Computed values

| Compound | Symmetry | Case | Method | Lowest q = 0 optical phonon frequency ν<sub>opt</sub> (minus sign if imaginary) [1/cm] |
|---|---|---|---|---|
| TiPbF<sub>6</sub> | Fm-3m, No. 225 | using the CaTiF<sub>6</sub> cell parameters | vdW-DF-cx | -146.9 |